Computed values

tetragonal Zr3Pd5(110) slab [P4/mmm], 4.9 Å thick film
functional: DFT (PBEsol)
workfunction: 4.09 eV

orthorhombic ScRhAs(001) slab [Pnma], 15.0 Å thick film
functional: vdW-DF-C09
workfunction: 3.13 eV

rhombohedral Ag2RuBr6 [R-3], ultrathin sheet, 1 monolayer
functional: rVV10
workfunction: 6.15 eV

L10 AuCu(101) slab, 6.6 Å thick film
functional: DFT (PBEsol)
workfunction: 5.07 eV

trigonal SnTe2(0001) slab [P-3m1], 17.1 Å thick film
functional: HSE06 hybrid DFT
workfunction: 5.08 eV

Ba3Pd2Cu2 [C2/m], (010) surface, 6.6 Å film
functional: HISS
workfunction: 2.77 eV

trigonal La3Bi2S(11-20) slab [P-3m1], 8.9 Å thick film
functional: r2SCAN+SOC
workfunction: 3.16 eV

orthorhombic Pt2Al(100) slab [Pnma], 10.8 Å thick film
functional: HSE06 hybrid DFT
workfunction: 4.63 eV

tetragonal Ti3Ir2Pd(110) slab [P4/mmm], 8.1 Å thick film
functional: DFT (PBEsol)
workfunction: 4.18 eV

tetragonal Mg3Ir2Ag(110) slab [P4/mmm], 9.0 Å thick film
functional: r2SCAN+rVV10
workfunction: 4.32 eV

Mo3Zn2N [P4132], (001) surface, 10.1 Å film
functional: r2SCAN meta-GGA
workfunction: 4.31 eV

tetragonal RuO2(110) slab [P4_2/mnm], 9.5 Å thick film
functional: HSEsol
workfunction: 5.97 eV
experiment: RuO2 (P42/mnm): work function 4.8 eV

orthorhombic Zr2Ru3PdSi3(010) slab [Amm2], 21.7 Å thick film
functional: DFT (PBEsol)
workfunction: 3.82 eV

CaZrP2, film with its surfaces parallel to the (11-20) planes, slab thickness of about 9 Å, indexed in the ordered cell, Ca atoms nearest the surface replaced with Ba
functional: DFT (PBEsol)
workfunction: 3.24 eV

tetragonal LaPt2Zn4(001) slab [P4_2/mnm], 10.5 Å thick film
functional: r2SCAN+SOC
workfunction: 3.98 eV

rhombohedral Ni2Se3(10-11) slab [R-3c], 7.5 Å thick film
functional: DFT (PBEsol)
workfunction: 5.23 eV

monoclinic CoAg3Cu2(100) slab [C2/m], 12.3 Å thick film
functional: r2SCAN meta-GGA
workfunction: 4.26 eV

VRh2, film with its surfaces parallel to the (100) planes, ~10 Å thick, outermost Rh replaced by Pt
functional: OFR2
workfunction: 4.75 eV

TiPtPdAu [I-4m2], (100) surface, 5.9 Å film
functional: r2SCAN meta-GGA
workfunction: 4.68 eV

tetragonal Ru3Ir2NiAl2(110) slab [P4/mmm], 3.9 Å thick film
functional: r2SCAN meta-GGA
workfunction: 4.89 eV

Ta2NbP3, film with its surfaces parallel to the (10-10) planes, approximately 10 Å in thickness, {11-20}-oriented in the parent hexagonal frame, titanium in place of the outermost tantalum
functional: r2SCAN meta-GGA
workfunction: 3.95 eV

tetragonal Mg2LaZn2(100) slab [I4/mmm], 8.6 Å thick film
functional: HSE12
workfunction: 3.25 eV

BaSr3Cu2 [C2/m], (110) surface, 4.2 Å film
functional: DFT (PBEsol)
workfunction: 2.52 eV

orthorhombic Y6Ru5Ag(001) slab [Immm], 14.3 Å thick film
functional: TASK
workfunction: 3.21 eV

CaMgYZn, film with its surfaces parallel to the (110) planes, ~10 Å thick, outermost Ca replaced by Li
functional: r2SCAN meta-GGA
workfunction: 3.28 eV

Co4Ni5 [I4/mmm], (001) surface, 6.9 Å film
functional: DFT (PBEsol)
workfunction: 4.90 eV

WMoCr [P3m1], (11-20) surface, 8.6 Å film
functional: r2SCAN meta-GGA
workfunction: 4.78 eV

TaCu, film with its surfaces parallel to the (101) planes, roughly 10 Å in thickness, a {221} face of the cubic parent, outermost copper substituted with silver
functional: MS-B86bl
workfunction: 4.37 eV

V2W, (10-10) film, about 11 Å thick ({211} on the underlying cubic axes), with Nb for the outermost V
functional: MS-PBEl
workfunction: 3.44 eV

monoclinic Ti2W2C3(001) slab [C2/m], 15.4 Å thick film
functional: r2SCAN+SOC
workfunction: 4.07 eV

layered LiMoO2(10-10) slab [R-3m], 4.8 Å thick film
functional: DFT (PBEsol)
workfunction: 3.53 eV

fluorite-type TiH2(111) slab, 12.6 Å thick film
functional: r2SCAN meta-GGA
workfunction: 4.08 eV